First-principles data

| Formula | Symmetry | System | Theory | Remark | Result | expt. |
|---|---|---|---|---|---|---|
| polar orthorhombic (Pca21) Hf0.5Zr0.5O2 with Ga on 6.25% of the cation sites and compensating vacancies on 1.56% of the O sites | - | (001) film at -2% biaxial strain, one quasi-random Hf15Zr15Ga2O63 cell, uniform polarization reversal with the polar and spacer layers swapping roles | DFT (r2SCAN) | the same calculation in r2SCAN+rVV10 missed its lab check; real films switch at far lower fields | E_c (intrinsic, max. path slope, forward) 8.7 MV/cm; intrinsic coercive field from max. dE/dP along the path, backward switching 6.7 MV/cm | - |
| aqueous-phase hydrolysis of the Sn-O linkage by water in the Sn(OH)3-OSn(OH)3 cluster representing SnO2 | - | 1 further explicit water, in pure water, hydrolysis | ωB97M-V/SMD//B3LYP-D4 | this method missed its lab check; includes the metal's uptake of water; the metal may hold too few waters; forms with a further bridge, which can be much lower, were left out | ΔE_el(separated reactants → reactant complex) -95.6 kJ mol⁻¹; electronic energy change from isolated reactants to the transition state for tin–oxygen bond cleavage -64.5 kJ mol⁻¹; product complex (PC) electronic energy relative to infinitely separated reactants -65.4 kJ mol⁻¹ | - |
| rhombohedral molybdenum disulfide | - | H_S defect, site 3a, first shell 3 × Mo at 2.40 Å on average, in the dopant's best-case growth limit, with H at -0.71 eV and S at -1.49 eV versus their elemental reference phases | r²SCAN+rVV10 with HSE06 band edges | not checked against measurements | energy of formation for net charge +1 with the electron chemical potential at the VBM 1.67 eV; energy of formation for net charge 0 with the electron chemical potential at the VBM 1.93 eV; energy of formation for net charge -1 with the electron chemical potential at the VBM 2.74 eV; energy of formation for net charge -2 with the electron chemical potential at the VBM 4.40 eV; E_form (E_F at midgap) 1.93 eV | - |
| low-density a-InGaZnO4 (ρ = 4.75 g/cm³) | - | O atom (bonded to 2 In and 1 Ga; 3.40 Å from the defect) at an O vacancy (charge 0; the missing O was bonded to 3 In; nearest metals In at 1.7 Å, In at 1.9 Å, In at 2.0 Å, Zn at 3.1 Å and Zn at 3.4 Å) | HSE06 on r²SCAN geometries | such values missed their lab check; a learned potential made the glass | ¹⁷O quadrupolar coupling constant C_Q 3.60 MHz | - |
| SiI2/TiSi(210) adsorption system (Si-terminated surface, crystal axes chosen so that b < c < a) | - | - | detailed balance with unit sticking on rev-vdW-DF2 | this method missed its lab check on binding energies; a bond is so stretched that an adsorbate may be little more than its pieces | log10 k_des (s⁻¹) at 200 °C -14.1; log10 k_des (s⁻¹) at 300 °C -8.7; log10 k_des (s⁻¹) at 400 °C -4.9 | - |
| the reaction AlH(CH3)F* → Al(CH3)F* + H* on Al-terminated Al3Ta(110) | - | - | harmonic transition-state theory on rev-vdW-DF2 | this method missed its lab check on barriers | log10 k_f(200 °C) in s⁻¹ 7.2; log10 k_f(300 °C) in s⁻¹ 8.4; log10 k_f(400 °C) in s⁻¹ 9.3; log10 γ at 300 °C, γ = reaction probability per gas-surface collision 0.0 | - |
| polar orthorhombic (Pca21) ZrO2 with Gd on 6.25% of the cation sites and compensating vacancies on 1.56% of the O sites | - | (001) film, in-plane biaxial strain +2%, a single quasi-random Zr30Gd2O63 configuration | DFT (r2SCAN) | not checked against measurements | a-axis lattice parameter 5.398 angstrom; cell parameter b 5.201 angstrom; lattice constant c 5.080 angstrom | - |
| 4H-silicon carbide | P6_3mc, #186 | B_C defect, substitutional site 2a, coordination number 4 with Si ligands, mean bond length at the site 1.89 Å | r²SCAN with HSE06 band edges | the host's gap may be too narrow; this method missed its lab check | charge-state transition level (0/−) referenced to the VBM 0.85 eV; charge-state transition level (0/−) under the CBM 2.29 eV | SiC (4H, P63mc): defect level above the valence band 0.35 eV (for B, acceptor, shallow level), defect level above the valence band 300 meV (for B, acceptor, shallowest level) |
| Sigma 3 (11-1)/(-1-15)[1-10] asymmetrical tilt GB in TiN with the NaCl structure | - | - | DFT (r2SCAN) | not checked against measurements; a lower structure may exist | W_sep 2.69 J/m² | - |
| amorphous organosilicate dielectric (SiCOH) with a CH2 bridge fraction of 0.25 (model composition Si32C16O48H32) | - | reaction Si-O + NH3 → Si-NH2 + H-O of one molecule with one Si-O bond, at one Si–O–Si linkage of 131°, 1.62 Å breaking bond selected for a low-energy final state, target Si bonded to 4 O, leaving O to 2 Si | PBE0-D3(BJ) on r²SCAN+rVV10 geometries | the glass is a bond-switching model | computed supercell bandgap at the Γ point prior to insertion of the molecule 7.13 eV; computed Γ–Γ gap of the periodic cell at the reactant-complex geometry 7.11 eV; computed zone-centre energy gap of the cell at the reaction's saddle point 6.57 eV; computed Γ-point band gap of the product supercell 6.76 eV | - |
| M-phase (P21/c) Hf0.5Zr0.5O2 (010) film with 6 layers of metal ions and vacuum on both sides | - | alternating Hf/Zr layers, coverage of 2 H2O per 27 Å² surface cell on each side | r²SCAN+rVV10 | not checked against measurements | out-of-plane distance between metal-ion layers 1 and 2, numbered from each free surface and averaged over the two 2.610 angstrom; out-of-plane distance between metal-ion layers 2 and 3, numbered from each free surface and averaged over the two 2.607 angstrom; out-of-plane distance between metal-ion layers 3 and 4, numbered from each free surface and averaged over the two 2.604 angstrom | - |
| a-In-Ga-O (cation ratio In:Ga = 1:1) | - | O atom (neighbours In at 2.18 Å (which has 6 O), In at 2.21 Å (6 O), In at 2.28 Å (7 O), In at 2.30 Å (6 O)), defect-free, melt-quenched sample 4, broadened by 1 eV, energy scale aligned to the experimental peak of ZnO | r²SCAN with half a core hole | such values missed their lab check; a learned potential made the glass | X-ray absorption onset E_onset at the O K edge (0.25 Mb criterion) 531.36 eV; O K-edge XAS centroid (528–548 eV) 537.95 eV; X-ray absorption peak energy E_p (O K edge, 1st of 3 peaks) 533.3 eV; photon energy of O K-edge absorption peak 2 of 3 537.8 eV; hν at O K-edge XAS peak 3 of 3 546.7 eV | - |
| diamond cubic Si | Fd-3m | Ga on Si's site next to Zn on Si's site, charge 0, spin 1/2, about Cs symmetry, nucleus: Si with 4 Si at 2.36 to 2.37 Å, 3.82 Å from the atom with the most spin, mean of 2 alike | hybrid DFT (HSE06) | probably depends on the cell's size; the isotropic part lacks core polarization | ²⁹Si Fermi contact term -5.50 MHz; anisotropic ²⁹Si hyperfine constant b (A∥ = a + 2b) -3.01 MHz | - |
| interstitial H near the interface of pseudomorphic Si0.75Ge0.25 on Si(001) | - | 6.8 Å into the Si from interface 1, bonded to 2 Si at charge +1, bonded to 1 Si at charge -1 | TASK | one site in one model; the same calculation in HSE06 missed its lab check | (+1/-1) charge transition level above the VBM of Si0.75Ge0.25 0.40 eV | - |
| bare Mo(110) | - | W atom (in Cl4W; bonded to 4 Cl, and to 3 Mo of the surface) of the adsorbed product of the step WCl5 → WCl4* + Cl*, coverage 0.89 per nm² | PBEsol ΔSCF on r²SCAN+rVV10 geometries | not checked against measurements; the product may have lower forms; less sure for a transition metal in a compound | ΔBE(W 4f7/2) vs. W bonded to 6 F in gas-phase WF6, after adding the work function Φ of the adsorbate-free surface -8.86 eV | - |
| Σ49 (9-14)[11-2] symmetric tilt grain boundary in fcc Rh | - | - | DFT (r2SCAN) | this method missed its lab check | GB energy 1.633 J/m²; excess volume per unit area 0.36 angstrom | - |
| the reaction Ru(CH3)Cp(CO)* → Ru(CH3)(CO)* + (Cp)* on Ru(0001) | - | - | r²SCAN+rVV10//rev-vdW-DF2 | this method puts whole depositions too far uphill | energy of reaction with all species adsorbed separately -0.64 eV | - |
| amorphous Al2O3 surface with an OH density of 7.2 nm⁻² | - | inhibitor layer of CF3C2H4SH (bound by CF3C2H4SH + OH* → C3H4SF3* + H2O), 1.11 nm² of surface per supercell | optB88-vdW//r²SCAN+rVV10 | r2SCAN+rVV10 missed its lab check on layers' densities and losses; one patch of a glass that a learned potential made; the full layer is unfavourable at 200 °C and 100 Pa; the slab has a lower form | maximum coverage before sites run out or added molecules gain over 0.5 eV less than the first 3.6 molecules per nm² | - |
| non-crystalline In–Ga–Zn oxide with [In]:[Ga]:[Zn] = 10:1:1 | - | Zn atom (bonded to 4 O at 1.92 to 2.06 Å), no defects, quench #2 | HSE06 on r²SCAN geometries | such values missed their lab check; a learned potential made the glass | nuclear quadrupole coupling constant C_Q of ⁶⁷Zn 21.0 MHz | - |
| an O vacancy with added S near the interface of amorphous Al2O3 on amorphous In3GaZn2O8 | - | 0.4 Å into the amorphous Al2O3 from interface 1 | DFT (r2SCAN) | one site in one model; the passivant doesn't stay bonded at the defect; its depth differs with its charge; the same calculation in HSE06 missed its lab check | E_t − E_v (+4/+2), a-In3GaZn2O8 0.47 eV | - |
| reaction Ir(CH2CHCH2)3(g) → Ir(s) + 3/2 CH3CHCH2(g) + 3/2 CH2CCH2(g) | - | - | RPBE//rev-vdW-DF2 | this method missed its lab check, putting depositions too far uphill | reaction energy without zero-point or thermal corrections 0.07 eV; free energy change of the reaction at 200 °C, 1 bar of each gas -1.88 eV; free energy change of the reaction at 300 °C, 1 bar of each gas -2.26 eV; free energy change of the reaction at 400 °C, 1 bar of each gas -2.62 eV | - |
| dissociative electron attachment to gas-phase SiOBr2 yielding SiBr2⁻ + O | - | - | PBE0-D3(BJ)//ωB97X-D3(BJ) | not checked against measurements | thermodynamic threshold (T = 0 K) 3.77 eV | - |
| a-In-Zn-O (cation ratio In:Zn = 1:5) | - | Zn atom (bonded to 5 O at 1.95 to 2.38 Å), no defects, quench #1 | LAK on r²SCAN geometries | such values missed their lab check; a learned potential made the glass | nuclear quadrupole coupling constant C_Q of ⁶⁷Zn 23.4 MHz | - |
| aqueous cleavage of the Sn-O bond of Sn(OH)3-OSn(OH)3 (a cluster model of SnO2) by oxalic acid | - | extra explicit waters: 3, etchant: 1 M, path: new group binds to the metal first | r²SCAN-D4/SMD//B3LYP-D4 | this method missed its lab check; includes the metal's uptake of water; the metal may hold too few waters; forms with a further bridge, which can be much lower, were left out | Gibbs free energy of the third intermediate (bond intact, new non-water ligand on the metal) relative to the separated reactants at 25 °C -165.3 kJ mol⁻¹; free energy of the product complex with respect to the isolated reactants at 25 °C -116.6 kJ mol⁻¹ | - |